Relaxed structures from a DFT study of a Si dangling bond (backed by two Si and one O) near the interface of HfO2 on Si(001)

They can include metastable forms and reference structures, such as a clean host or a free molecule. Learned potentials proposed many of the starting structures, and made any amorphous part.

A reaction's end (ClH4Hf39O90Si104, net moment 1 μB), relaxed in r2SCAN:
238
Lattice="10.8885 0 0 0 10.8885 0 -0.3885 -0.5417 31.6355" pbc="T T T"
O 1.313 9.329 0.157
O 1.185 4.132 0.268
Si 7.633 8.365 0.376
Si 0.152 10.467 0.4
Si 5.353 10.695 0.42
Si 2.401 3.059 0.532
Si 7.437 3.165 0.725
Si 5.82 4.96 0.721
Si 10.866 5.176 0.65
Si 2.382 8.202 0.677
Si 1.231 1.299 1.668
Si 9.317 9.46 1.684
Si 6.529 1.32 1.829
Si 9.296 4.008 1.913
Si 3.965 4.09 1.92
Si 6.69 6.78 1.888
Si 3.92 9.484 1.865
Si 1.136 6.731 1.964
Si 8.003 -0.039 3.096
Si 10.718 2.585 3.131
Si 2.543 -0.002 3.162
Si 5.272 8.107 3.215
Si 10.618 8.134 3.189
Si 5.207 2.639 3.267
Si 2.578 5.424 3.264
Si 8.044 5.453 3.283
Si 9.345 1.282 4.522
Si 1.18 3.997 4.517
Si 1.146 9.506 4.503
Si 6.655 9.498 4.513
Si 3.865 1.297 4.613
Si 6.616 4.044 4.553
Si 3.903 6.787 4.609
Si 9.374 6.785 4.642
Si 5.279 -0.061 5.902
Si 10.687 -0.057 5.906
Si 2.513 2.675 5.938
Si 7.99 2.665 5.879
Si 5.258 5.395 5.934
Si 10.746 5.378 5.915
Si 7.975 8.149 5.93
Si 2.506 8.151 5.9
Si 9.347 4.024 7.239
Si 1.149 1.31 7.271
Si 6.629 1.312 7.267
Si 3.888 4.036 7.295
Si 1.192 6.758 7.286
Si 6.62 6.773 7.27
Si 3.896 9.481 7.252
Si 9.34 9.486 7.297
Si 2.536 -0.046 8.598
Si 5.263 2.666 8.635
Si 10.685 2.677 8.62
Si 7.997 5.398 8.587
Si 5.237 8.113 8.619
Si 10.7 8.111 8.641
Si 7.975 -0.044 8.653
Si 2.543 5.403 8.665
Si 3.871 1.303 9.979
Si 9.345 1.328 9.998
Si 1.147 4.029 9.993
Si 6.64 4.061 9.956
Si 9.34 6.726 9.985
Si 3.92 6.759 10.02
Si 1.199 9.484 9.973
Si 6.582 9.47 9.988
Si 5.213 -0.056 11.348
Si 10.737 -0.034 11.323
Si 2.503 2.661 11.334
Si 7.998 2.729 11.325
Si 7.928 8.054 11.306
Si 5.282 5.372 11.358
Si 10.706 5.396 11.38
Si 2.547 8.131 11.351
Si 9.342 9.428 12.544
Si 6.569 1.398 12.602
Si 3.87 4.014 12.669
Si 1.229 6.746 12.713
Si 1.175 1.323 12.757
Si 9.348 4.048 12.769
Si 6.614 6.717 12.767
Si 3.869 9.472 12.767
Si 7.983 -0.009 13.759
Si 10.677 8.118 13.943
Si -0.121 2.74 14.143
Si 5.208 2.655 14.062
Si 2.627 5.396 14.078
Si 5.219 8.066 14.109
Si 2.516 -0.032 14.151
Si 7.989 5.378 14.175
Si 6.675 9.569 15.136
Si 9.282 1.261 15.211
Si 9.475 6.754 15.443
Si 1.094 9.432 15.397
Si 3.926 1.283 15.542
Si 1.298 4.101 15.536
Si 6.449 4.083 15.477
Si 3.917 6.721 15.608
Si 7.273 2.006 16.057
Si 8.114 8.347 16.441
Si 10.326 -0.282 16.57
Si 2.019 7.675 16.618
Si 5.494 -0.071 16.726
Si 0.411 5.918 16.765
Si 2.9 2.948 16.887
H 8.689 4.745 16.989
Si 5.101 5.217 17.109
O 9.173 9.501 17.202
O 6.593 1.092 17.272
O 6.998 7.65 17.355
O 4.018 4.008 17.561
Cl 8.625 3.809 17.894
O 10.589 0.446 18.023
H 2.238 8.124 18.011
O 4.984 9.864 17.969
O 2.344 2.295 18.275
O 0.161 5.565 18.323
O 5.717 5.76 18.523
Hf 5.976 8 19.052
Hf 9.227 10.26 19.318
O 7.712 9.015 19.421
Hf 1.009 1.404 19.487
O 3.909 7.89 19.595
O 1.678 10.3 19.558
Hf 3.683 10.005 19.726
O 10.617 2.861 19.846
O 8.11 0.951 19.883
O 4.37 1.063 19.944
O 8.625 6.183 19.878
Hf 10.162 4.887 19.986
O 6.015 3.028 20.066
Hf 3.985 3.172 20.243
O 10.117 8.769 20.31
O 2.509 4.552 20.506
Hf 6.868 4.956 20.477
O 5.492 9.715 20.638
O 6.541 7.12 20.743
O 10.495 0.39 20.799
Hf 6.284 0.872 20.801
O 8.565 3.827 20.797
O 2.117 1.965 21.089
O 4.841 5.067 21.07
Hf 3.345 6.618 21.15
Hf 8.404 7.864 21.177
Hf 9.233 2.03 21.433
Hf 0.864 9.592 21.493
O 0.378 5.292 21.576
O 1.532 7.661 21.594
O 2.962 10.076 21.653
O 7.618 9.956 21.898
O 7.321 1.942 22.212
O 4.074 2.888 22.268
Hf 1.687 3.816 22.308
O 4.439 7.667 22.34
O 9.157 6.377 22.44
O 6.912 4.968 22.522
O -0.188 2.837 22.597
O 5.253 0.471 22.665
Hf 3.214 0.874 22.764
Hf 5.7 9.124 22.776
O 10.191 8.759 22.858
O 3.052 5.445 22.953
Hf 0.179 6.783 23.021
Hf 5.034 4.549 23.247
O 7.428 7.993 23.239
O 1.09 -0.233 23.282
O 9.252 0.79 23.416
O 2.069 2.27 23.711
Hf 8.629 9.782 23.727
Hf 7.858 6.035 24.034
Hf 0.236 1.492 24.118
Hf 6.784 1.505 24.117
O 0.883 5.059 24.085
O 6.006 3.271 24.432
O 1.653 7.747 24.361
O 3.318 -0.246 24.509
O 5.746 6.014 24.534
O 6.688 10.371 24.462
O 4.978 8.606 24.768
O 9.955 6.677 24.858
Hf 2.632 6.01 24.972
O 3.682 4.262 25.113
O 8.563 4.445 25.23
Hf 1.675 9.592 25.285
O 5.13 1.353 25.602
O 0.273 2.88 25.565
O 8.888 9.641 25.714
O 0.751 0.416 25.823
O 8.009 1.533 25.776
Hf 10.535 4.823 25.788
O 7.668 7.08 25.846
Hf 4.797 10.291 25.914
Hf 5.689 7.273 26.113
Hf 4.397 3.012 26.428
O 3.676 6.855 26.506
O 1.428 5.683 26.571
Hf 9.428 7.793 26.585
O 0.367 8.725 26.75
O 3.068 9.505 26.805
Hf 7.814 3.306 26.857
O 5.955 4.206 26.913
O 6.243 9.214 27.067
Hf 8.027 -0.12 27.323
Hf 0.496 1.845 27.383
O 2.525 2.713 27.361
O 9.789 3.401 27.373
O 9.905 6.013 27.526
O 9.833 0.517 27.879
O 4.511 0.339 27.953
O 7.107 1.713 28.027
Hf 2.36 6.694 28.143
O 6.139 6.745 28.12
O 8.912 8.919 28.226
O 1.449 0.24 28.573
O 3.696 5.304 28.689
Hf -0.054 9.739 28.702
O 4.751 2.965 28.78
O 7.842 4.336 28.757
Hf 3.137 9.951 28.83
Hf 5.878 4.905 28.895
Hf 10.108 4.646 29.033
O 1.653 8.486 29.022
O 0.548 2.999 29.107
O 6.948 -0.432 29.207
Hf 2.525 3.641 29.17
O 1.22 5.391 29.202
O 4.379 8.436 29.236
Hf 6.366 8.492 29.187
Hf 5.654 1.18 29.292
O 7.487 7.345 30.485
O 10.207 10.249 30.523
O 4.421 -0.044 30.642
O 2.787 2.426 30.741
O 5.356 4.867 30.806
H 7.257 2.29 30.878
O 9.771 5.128 30.925
H 2.646 6.983 31.157
O 6.082 9.004 31.57

A reaction's end (ClH4Hf39O90Si104, net moment 1 μB), relaxed in r2SCAN:
238
Lattice="10.8885 0 0 0 10.8885 0 -0.3885 -0.5417 31.6355" pbc="T T T"
O 1.305 9.33 0.157
O 1.178 4.134 0.272
Si 7.626 8.368 0.379
Si 0.145 10.471 0.397
Si 5.346 10.696 0.418
Si 2.395 3.063 0.535
Si 10.859 5.18 0.649
Si 7.428 3.169 0.726
Si 5.813 4.965 0.72
Si 2.374 8.205 0.679
Si 1.221 1.303 1.667
Si 9.309 9.467 1.685
Si 6.517 1.325 1.828
Si 9.287 4.015 1.912
Si 3.957 4.097 1.921
Si 6.679 6.785 1.89
Si 3.91 9.489 1.866
Si 1.125 6.736 1.966
Si 7.992 -0.032 3.096
Si 10.707 2.591 3.13
Si 2.532 0.004 3.162
Si 5.262 8.113 3.216
Si 10.607 8.14 3.19
Si 5.197 2.645 3.268
Si 2.568 5.43 3.266
Si 8.033 5.458 3.283
Si 9.332 1.292 4.523
Si 1.168 4.003 4.518
Si 1.134 9.513 4.504
Si 6.642 9.507 4.513
Si 3.852 1.305 4.613
Si 6.605 4.052 4.555
Si 3.891 6.796 4.611
Si 9.36 6.793 4.643
Si 5.265 -0.053 5.904
Si 10.674 -0.048 5.905
Si 2.5 2.682 5.939
Si 7.978 2.676 5.883
Si 5.246 5.404 5.934
Si 10.733 5.386 5.914
Si 2.494 8.159 5.902
Si 7.96 8.158 5.93
Si 9.335 4.036 7.243
Si 1.133 1.319 7.272
Si 6.614 1.323 7.266
Si 3.874 4.046 7.293
Si 1.177 6.766 7.286
Si 6.603 6.786 7.272
Si 3.88 9.491 7.255
Si 9.325 9.495 7.296
Si 2.517 -0.037 8.601
Si 5.248 2.678 8.634
Si 10.672 2.686 8.624
Si 7.985 5.416 8.586
Si 5.217 8.123 8.624
Si 10.684 8.121 8.641
Si 7.959 -0.034 8.651
Si 2.527 5.411 8.664
Si 6.626 4.079 9.949
Si 3.852 1.314 9.978
Si 9.329 1.334 10
Si 1.133 4.04 9.996
Si 9.326 6.743 9.991
Si 3.891 6.772 10.025
Si 1.179 9.492 9.978
Si 6.567 9.483 9.987
Si 5.187 -0.05 11.346
Si 10.721 -0.027 11.334
Si 2.488 2.668 11.342
Si 7.985 2.748 11.316
Si 7.914 8.078 11.313
Si 5.27 5.393 11.35
Si 10.69 5.406 11.38
Si 2.512 8.138 11.367
Si 6.54 1.421 12.577
Si 9.32 9.447 12.574
Si 3.863 4.033 12.661
Si 1.189 6.753 12.74
Si 1.161 1.326 12.768
Si 9.334 4.059 12.762
Si 6.6 6.735 12.76
Si 3.845 9.479 12.769
Si 7.953 0.029 13.743
Si 5.17 2.674 14.04
Si 10.628 8.109 13.998
Si -0.144 2.744 14.144
Si 2.622 5.407 14.086
Si 5.202 8.084 14.106
Si 2.497 -0.038 14.168
Si 7.959 5.376 14.152
Si 6.636 9.624 15.109
Si 9.235 1.287 15.216
Si 6.467 4.041 15.448
Si 1.073 9.421 15.415
Si 3.917 1.299 15.534
Si 1.305 4.087 15.524
Si 9.349 6.635 15.61
Si 3.922 6.728 15.612
Si 8.058 8.408 16.412
Si 7.565 2.292 16.498
Si 10.303 -0.265 16.565
Si 2.022 7.669 16.646
Si 5.515 0.003 16.72
Si 0.449 5.879 16.774
Si 2.906 2.954 16.888
H 8.773 5.978 16.895
Si 5.132 5.204 17.089
O 6.622 1.154 17.241
O 9.141 9.525 17.197
O 6.892 7.768 17.305
O 4.03 4.011 17.557
Cl 8.591 3.409 17.907
O 10.587 0.447 18.023
H 2.234 8.13 18.035
O 4.987 9.948 17.962
O 2.354 2.3 18.278
O 0.169 5.484 18.314
O 5.755 5.756 18.499
Hf 5.978 8.007 19.063
Hf 9.242 10.243 19.325
O 7.737 8.983 19.424
Hf 1.02 1.398 19.486
O 3.918 7.892 19.585
O 1.688 10.295 19.552
Hf 3.693 10.012 19.713
O 8.115 0.915 19.902
O -0.236 2.858 19.891
O 8.63 6.151 19.853
O 4.369 1.064 19.962
Hf 10.177 4.871 20.001
O 6.023 3.007 20.07
Hf 3.989 3.168 20.24
O 10.135 8.75 20.314
O 2.515 4.546 20.508
Hf 6.884 4.937 20.455
O 5.508 9.709 20.624
O 6.555 7.099 20.737
O 10.509 0.377 20.799
Hf 6.288 0.878 20.805
O 8.58 3.817 20.809
O 2.127 1.955 21.092
O 4.853 5.057 21.051
Hf 3.358 6.609 21.145
Hf 8.412 7.843 21.171
Hf 9.247 2.018 21.438
Hf 0.881 9.583 21.492
O 0.392 5.288 21.578
O 1.548 7.651 21.593
O 2.974 10.068 21.646
O 7.629 9.927 21.902
O 7.334 1.933 22.217
O 4.082 2.883 22.267
Hf 1.696 3.804 22.308
O 4.456 7.658 22.329
O 9.172 6.361 22.431
O 6.92 4.96 22.51
O -0.182 2.831 22.612
O 5.265 0.459 22.664
Hf 3.225 0.865 22.758
Hf 5.716 9.114 22.773
O 3.068 5.439 22.948
O 10.21 8.749 22.865
Hf 0.193 6.777 23.022
Hf 5.048 4.54 23.237
O 7.439 7.973 23.241
O 1.106 -0.243 23.28
O 9.267 0.773 23.413
O 2.081 2.258 23.711
Hf 8.643 9.767 23.725
Hf 7.868 6.02 24.027
Hf 0.249 1.48 24.12
Hf 6.795 1.495 24.12
O 0.897 5.049 24.084
O 6.015 3.261 24.428
O 1.667 7.736 24.36
O 3.33 -0.258 24.506
O 5.756 6 24.53
O 6.699 10.36 24.46
O 4.991 8.593 24.764
O 9.965 6.665 24.854
Hf 2.646 5.999 24.969
O 3.691 4.249 25.109
O 8.575 4.432 25.228
Hf 1.686 9.582 25.282
O 5.141 1.342 25.601
O 0.287 2.87 25.567
O 8.896 9.629 25.715
O 0.763 0.405 25.825
O 8.022 1.523 25.776
Hf 10.547 4.813 25.785
O 7.68 7.064 25.844
Hf 4.807 10.279 25.91
Hf 5.702 7.261 26.109
Hf 4.405 3.002 26.423
O 3.689 6.845 26.504
O 1.439 5.674 26.569
Hf 9.437 7.782 26.583
O 0.376 8.714 26.747
O 3.078 9.495 26.802
Hf 7.823 3.297 26.857
O 5.963 4.194 26.913
O 6.252 9.202 27.065
Hf 8.036 -0.132 27.322
Hf 0.505 1.836 27.384
O 2.536 2.702 27.362
O 9.798 3.391 27.373
O 9.916 6.002 27.523
O 4.52 0.33 27.949
O 9.843 0.506 27.876
O 7.116 1.703 28.025
Hf 2.37 6.687 28.139
O 6.149 6.735 28.117
O 8.922 8.908 28.225
O 1.457 0.232 28.574
O 3.705 5.296 28.684
Hf -0.047 9.729 28.702
O 4.76 2.956 28.785
O 7.85 4.327 28.756
Hf 3.145 9.944 28.826
Hf 5.886 4.895 28.894
Hf 10.118 4.639 29.031
O 1.66 8.478 29.022
O 0.557 2.991 29.107
O 6.955 -0.443 29.206
Hf 2.534 3.635 29.169
O 1.23 5.384 29.2
O 4.383 8.425 29.234
Hf 6.368 8.482 29.183
Hf 5.662 1.171 29.288
O 7.485 7.345 30.49
O 10.204 10.25 30.519
O 4.419 -0.048 30.636
O 2.787 2.428 30.748
O 5.356 4.869 30.804
H 7.251 2.293 30.88
O 9.772 5.131 30.919
H 2.64 6.982 31.162
O 6.076 9.005 31.575

A reaction's end (ClH4Hf39O90Si104, net moment 1 μB), relaxed in r2SCAN:
238
Lattice="10.8885 0 0 0 10.8885 0 -0.3885 -0.5417 31.6355" pbc="T T T"
O 1.32 9.316 0.15
O 1.193 4.123 0.25
Si 7.628 8.35 0.365
Si 0.155 10.45 0.399
Si 5.349 10.682 0.419
Si 2.405 3.045 0.523
Si 10.869 5.159 0.643
Si 7.436 3.148 0.723
Si 5.819 4.944 0.717
Si 2.385 8.187 0.678
Si 1.236 1.283 1.666
Si 9.318 9.441 1.68
Si 6.532 1.301 1.831
Si 9.303 3.99 1.909
Si 3.968 4.069 1.919
Si 6.693 6.762 1.884
Si 3.924 9.465 1.87
Si 1.139 6.711 1.964
Si 10.724 2.567 3.135
Si 8.008 10.828 3.102
Si 2.548 -0.018 3.167
Si 5.28 8.088 3.221
Si 10.622 8.115 3.191
Si 5.212 2.62 3.273
Si 2.583 5.403 3.268
Si 8.05 5.435 3.283
Si 9.354 1.262 4.53
Si 1.189 3.975 4.528
Si 1.154 9.486 4.509
Si 6.665 9.473 4.527
Si 3.873 1.276 4.623
Si 6.625 4.024 4.56
Si 3.913 6.764 4.617
Si 9.383 6.764 4.647
Si 5.289 -0.083 5.916
Si 10.698 -0.078 5.917
Si 8 2.646 5.891
Si 5.27 5.373 5.947
Si 10.755 5.358 5.926
Si 2.517 8.129 5.909
Si 7.989 8.123 5.945
Si 2.524 2.652 5.952
Si 1.161 1.285 7.29
Si 6.643 1.289 7.282
Si 3.904 4.012 7.311
Si 9.361 4.003 7.256
Si 1.206 6.735 7.3
Si 6.637 6.743 7.291
Si 3.907 9.456 7.268
Si 9.356 9.462 7.314
Si 2.548 -0.074 8.619
Si 10.699 2.656 8.637
Si 8.012 5.367 8.617
Si 5.258 8.091 8.632
Si 7.992 -0.066 8.668
Si 5.278 2.64 8.655
Si 2.558 5.381 8.679
Si 10.718 8.087 8.661
Si 3.887 1.273 9.999
Si 9.362 1.304 10.018
Si 1.163 4.008 10.011
Si 6.662 4.017 9.993
Si 3.944 6.734 10.031
Si 9.358 6.706 10.009
Si 6.602 9.449 10.008
Si 1.218 9.454 10.003
Si -0.134 -0.053 11.343
Si 2.517 2.63 11.348
Si 7.949 8.041 11.329
Si 5.232 -0.083 11.369
Si 8.016 2.677 11.371
Si 5.304 5.349 11.371
Si 10.725 5.373 11.395
Si 2.585 8.103 11.368
Si 9.357 9.423 12.575
Si 6.581 1.338 12.661
Si 3.894 3.98 12.672
Si 1.268 6.716 12.717
Si 1.2 1.29 12.783
Si 9.373 4.019 12.783
Si 6.64 6.69 12.782
Si 3.904 9.448 12.794
Si 7.975 -0.092 13.828
Si -0.155 8.115 13.913
Si 5.204 2.643 14.052
Si 2.636 5.344 14.072
Si 5.239 8.023 14.129
Si 2.558 -0.055 14.172
Si -0.111 2.699 14.152
Si 8.003 5.342 14.174
Si 9.255 1.251 15.225
Si 6.694 9.464 15.255
Si 9.558 6.704 15.35
Si 1.132 9.41 15.399
Si 6.479 4.02 15.47
Si 1.317 4.056 15.542
Si 3.967 1.271 15.564
Si 3.913 6.672 15.589
Si 8.297 8.282 16.427
Si 10.378 -0.267 16.535
Si 7.583 2.26 16.487
Si 2.016 7.619 16.607
Si 5.567 -0.038 16.738
Si 0.401 5.866 16.727
Si 2.929 2.936 16.891
Si 5.111 5.196 17.066
O 9.264 9.477 17.197
O 6.671 1.113 17.274
O 4.042 3.999 17.595
O 7.481 7.392 17.581
Cl 8.598 3.506 17.839
O 10.596 0.48 18.002
H 2.254 8.072 17.998
O 5.035 9.874 17.979
H 8.03 6.83 18.23
O 2.377 2.317 18.311
O 0.078 5.522 18.281
O 5.698 5.846 18.465
Hf 5.932 8.035 19.081
Hf 9.218 10.298 19.277
O 7.664 9.083 19.392
Hf 0.983 1.433 19.463
O 1.656 10.322 19.544
O 3.9 7.916 19.592
O 8.532 6.189 19.69
Hf 3.655 10.036 19.703
O 8.094 0.966 19.889
O 4.359 1.071 19.93
O 10.626 2.905 19.885
O 5.987 3.043 20.045
Hf 10.113 4.908 19.963
Hf 3.943 3.184 20.183
O 10.078 8.792 20.273
Hf 6.829 4.952 20.444
O 2.475 4.562 20.483
O 5.461 9.716 20.635
O 6.519 7.159 20.73
O 10.472 0.411 20.774
Hf 6.264 0.887 20.789
O 8.536 3.866 20.801
O 4.807 5.092 21.016
O 2.097 1.964 21.076
Hf 3.306 6.625 21.132
Hf 8.371 7.946 21.179
Hf 9.21 2.055 21.421
O 0.349 5.312 21.542
Hf 0.841 9.615 21.467
O 1.495 7.68 21.563
O 2.94 10.089 21.632
O 7.599 9.941 21.877
O 7.297 1.955 22.203
O 4.048 2.906 22.228
Hf 1.652 3.821 22.273
O 9.106 6.39 22.333
O 4.409 7.665 22.327
O 6.866 4.979 22.49
O 5.233 0.482 22.647
O -0.22 2.855 22.599
Hf 3.196 0.892 22.741
O 10.136 8.764 22.812
Hf 5.662 9.128 22.777
O 3.016 5.455 22.922
Hf 0.136 6.794 22.981
Hf 4.992 4.56 23.216
O 7.401 8.002 23.231
O 1.059 -0.232 23.262
O 9.234 0.797 23.393
O 2.048 2.28 23.689
Hf 8.602 9.802 23.728
Hf 7.823 6.043 24
Hf 0.218 1.5 24.102
Hf 6.749 1.518 24.11
O 0.845 5.072 24.052
O 1.611 7.759 24.324
O 5.941 3.273 24.408
O 6.666 10.38 24.434
O 3.298 -0.24 24.487
O 5.729 6.018 24.512
O 9.901 6.679 24.801
O 4.954 8.612 24.758
Hf 2.592 6.024 24.945
O 3.647 4.282 25.088
O 8.528 4.446 25.203
Hf 1.652 9.597 25.268
O 0.256 2.887 25.549
O 5.107 1.355 25.605
O 8.866 9.649 25.703
O 0.728 0.42 25.804
O 7.977 1.54 25.76
Hf 10.502 4.825 25.757
O 7.644 7.083 25.821
Hf 4.763 10.295 25.915
Hf 5.668 7.273 26.102
Hf 4.375 3.032 26.401
O 1.392 5.697 26.541
O 3.646 6.862 26.479
Hf 9.402 7.794 26.566
O 0.342 8.721 26.721
O 3.039 9.515 26.792
Hf 7.793 3.311 26.854
O 5.937 4.214 26.894
O 6.219 9.215 27.049
Hf 8.002 -0.117 27.32
O 2.506 2.718 27.344
Hf 0.477 1.848 27.37
O 9.77 3.405 27.353
O 9.876 6.012 27.494
O 9.812 0.519 27.867
O 4.49 0.331 27.954
O 7.09 1.715 28.021
Hf 2.34 6.696 28.122
O 6.117 6.746 28.105
O 8.891 8.916 28.206
O 1.428 0.241 28.555
O 7.822 4.339 28.742
O 3.677 5.303 28.667
Hf -0.074 9.739 28.69
O 4.735 2.965 28.756
Hf 3.117 9.952 28.832
Hf 5.855 4.904 28.888
Hf 10.092 4.649 29.017
O 1.63 8.484 28.999
O 0.528 2.999 29.091
O 6.929 -0.434 29.192
Hf 2.507 3.638 29.159
O 1.199 5.392 29.172
O 4.353 8.428 29.214
Hf 6.343 8.488 29.185
Hf 5.633 1.182 29.289
O 7.471 7.333 30.467
O 10.208 10.228 30.516
O 4.412 -0.057 30.636
O 2.781 2.415 30.721
O 5.344 4.849 30.797
H 7.245 2.269 30.872
O 9.773 5.111 30.913
H 2.646 6.972 31.153
O 6.073 8.99 31.549

A reaction's end (ClH4Hf39O90Si104, net moment 1 μB), relaxed in r2SCAN under constraints:
238
Lattice="10.8885 0 0 0 10.8885 0 -0.3885 -0.5417 31.6355" pbc="T T T"
O 1.307 9.332 0.158
O 1.178 4.135 0.268
Si 7.626 8.368 0.378
Si 0.146 10.472 0.401
Si 5.345 10.697 0.421
Si 2.396 3.064 0.534
Si 7.429 3.169 0.727
Si 5.813 4.964 0.722
Si 10.86 5.18 0.651
Si 2.375 8.206 0.68
Si 1.225 1.303 1.67
Si 9.31 9.465 1.685
Si 6.521 1.324 1.83
Si 9.29 4.013 1.914
Si 3.958 4.095 1.922
Si 6.682 6.784 1.891
Si 3.912 9.488 1.869
Si 1.129 6.734 1.967
Si 7.995 -0.034 3.098
Si 10.711 2.59 3.133
Si 2.536 0.003 3.166
Si 5.266 8.111 3.219
Si 10.61 8.138 3.192
Si 5.2 2.643 3.269
Si 2.571 5.428 3.268
Si 8.037 5.457 3.285
Si 9.338 1.288 4.525
Si 1.173 4.001 4.521
Si 1.139 9.51 4.506
Si 6.648 9.503 4.516
Si 3.858 1.302 4.616
Si 6.609 4.049 4.557
Si 3.896 6.792 4.614
Si 9.366 6.79 4.645
Si 5.272 -0.056 5.906
Si 10.68 -0.052 5.909
Si 2.506 2.68 5.941
Si 7.983 2.671 5.884
Si 5.251 5.4 5.938
Si 10.739 5.383 5.919
Si 2.499 8.156 5.905
Si 7.968 8.154 5.933
Si 9.34 4.031 7.245
Si 1.141 1.315 7.276
Si 6.622 1.318 7.272
Si 3.881 4.042 7.299
Si 1.184 6.762 7.291
Si 6.612 6.779 7.275
Si 3.888 9.487 7.257
Si 9.332 9.491 7.302
Si 2.528 -0.04 8.604
Si 5.256 2.672 8.641
Si 10.678 2.683 8.625
Si 7.99 5.406 8.593
Si 5.229 8.118 8.624
Si 10.692 8.116 8.647
Si 7.967 -0.039 8.659
Si 2.535 5.408 8.67
Si 3.864 1.309 9.985
Si 9.338 1.333 10.003
Si 1.139 4.034 9.999
Si 6.633 4.069 9.961
Si 9.332 6.734 9.993
Si 3.911 6.765 10.025
Si 1.192 9.488 9.978
Si 6.574 9.477 9.994
Si 10.73 -0.03 11.328
Si 2.495 2.664 11.341
Si 7.99 2.735 11.326
Si 7.92 8.065 11.315
Si 5.205 -0.049 11.355
Si 5.274 5.38 11.363
Si 10.699 5.402 11.385
Si 2.54 8.137 11.357
Si 6.559 1.409 12.605
Si 9.334 9.438 12.556
Si 3.86 4.023 12.674
Si 1.221 6.753 12.719
Si 1.171 1.321 12.764
Si 9.341 4.052 12.77
Si 6.6 6.729 12.774
Si 3.862 9.477 12.775
Si 7.969 0.004 13.761
Si 10.667 8.121 13.948
Si -0.126 2.739 14.141
Si 5.194 2.659 14.056
Si 2.618 5.404 14.081
Si 5.208 8.076 14.125
Si 2.51 -0.033 14.166
Si 7.978 5.385 14.17
Si 6.672 9.584 15.142
Si 9.275 1.262 15.21
Si 9.46 6.754 15.44
Si 1.086 9.426 15.409
Si 3.926 1.291 15.548
Si 1.294 4.098 15.531
Si 6.425 4.094 15.458
Si 3.9 6.726 15.621
Si 7.355 2.106 16.161
Si 8.109 8.352 16.438
Si 10.323 -0.278 16.567
Si 1.99 7.657 16.632
Si 5.512 -0.039 16.729
Si 0.377 5.896 16.756
Si 2.895 2.954 16.888
H 8.702 4.516 16.961
Si 5.094 5.225 17.106
O 9.169 9.503 17.204
O 6.606 1.131 17.279
O 6.987 7.659 17.348
O 4.015 4.013 17.565
Cl 8.568 3.596 17.875
O 10.583 0.452 18.023
H 2.206 8.103 18.027
O 4.999 9.893 17.972
O 2.343 2.304 18.282
O 0.081 5.496 18.295
O 5.72 5.759 18.521
Hf 5.975 8.003 19.048
Hf 9.227 10.255 19.317
O 7.713 9.009 19.419
Hf 1.007 1.403 19.485
O 3.91 7.896 19.59
O 1.678 10.303 19.555
Hf 3.684 10.009 19.72
O 8.107 0.95 19.879
O 4.364 1.068 19.946
O 10.613 2.855 19.857
O 8.603 6.161 19.862
Hf 10.148 4.876 20.008
O 6.01 3.027 20.063
Hf 3.976 3.175 20.234
O 10.117 8.762 20.308
O 2.503 4.555 20.503
Hf 6.859 4.957 20.477
O 5.493 9.721 20.637
O 6.535 7.124 20.744
O 10.492 0.384 20.799
Hf 6.279 0.88 20.797
O 8.552 3.815 20.794
O 2.112 1.965 21.089
O 4.836 5.07 21.067
Hf 3.345 6.622 21.148
Hf 8.398 7.863 21.174
Hf 9.233 2.02 21.439
Hf 0.865 9.592 21.491
O 0.381 5.294 21.576
O 1.532 7.66 21.591
O 2.961 10.076 21.648
O 7.627 9.945 21.892
O 7.319 1.937 22.213
O 4.066 2.893 22.263
Hf 1.689 3.816 22.308
O 4.437 7.671 22.338
O 9.156 6.372 22.428
O 6.908 4.967 22.521
O -0.191 2.839 22.599
O 5.251 0.473 22.662
Hf 3.212 0.874 22.76
Hf 5.702 9.125 22.772
O 10.194 8.757 22.859
O 3.05 5.449 22.95
Hf 0.178 6.785 23.02
Hf 5.029 4.55 23.245
O 7.429 7.989 23.238
O 1.091 -0.232 23.279
O 9.256 0.787 23.412
O 2.069 2.27 23.711
Hf 8.631 9.78 23.726
Hf 7.857 6.034 24.032
Hf 0.237 1.493 24.118
Hf 6.781 1.504 24.119
O 0.881 5.059 24.084
O 5.992 3.267 24.43
O 1.651 7.748 24.358
O 3.317 -0.246 24.507
O 5.746 6.012 24.532
O 6.69 10.369 24.451
O 4.98 8.606 24.767
O 9.95 6.676 24.853
Hf 2.63 6.012 24.971
O 3.679 4.264 25.111
O 8.561 4.443 25.229
Hf 1.673 9.592 25.284
O 5.132 1.348 25.607
O 0.274 2.881 25.565
O 8.886 9.64 25.714
O 0.75 0.417 25.822
O 8.007 1.533 25.775
Hf 10.534 4.824 25.786
O 7.668 7.079 25.844
Hf 4.792 10.287 25.916
Hf 5.69 7.273 26.112
Hf 4.398 3.013 26.423
O 3.676 6.857 26.504
O 1.426 5.686 26.571
Hf 9.427 7.793 26.584
O 0.365 8.725 26.747
O 3.064 9.507 26.805
Hf 7.814 3.305 26.861
O 5.956 4.204 26.912
O 6.242 9.213 27.066
Hf 8.025 -0.122 27.324
Hf 0.496 1.846 27.383
O 2.527 2.712 27.359
O 9.789 3.402 27.373
O 9.904 6.013 27.524
O 9.832 0.517 27.878
O 4.509 0.337 27.956
O 7.106 1.711 28.028
Hf 2.363 6.697 28.143
O 6.14 6.745 28.119
O 8.911 8.919 28.225
O 1.447 0.241 28.573
O 3.697 5.304 28.686
Hf -0.056 9.74 28.703
O 4.752 2.965 28.78
O 7.842 4.335 28.757
Hf 3.135 9.953 28.833
Hf 5.877 4.904 28.895
Hf 10.111 4.648 29.033
O 1.649 8.487 29.022
O 0.549 3 29.106
O 6.946 -0.434 29.208
Hf 2.526 3.642 29.169
O 1.221 5.393 29.201
O 4.371 8.43 29.23
Hf 6.359 8.49 29.188
Hf 5.653 1.179 29.293
O 7.481 7.347 30.487
O 10.203 10.253 30.523
O 4.413 -0.047 30.64
O 2.784 2.43 30.743
O 5.353 4.87 30.805
H 7.25 2.294 30.879
O 9.769 5.132 30.923
H 2.64 6.987 31.16
O 6.073 9.005 31.57
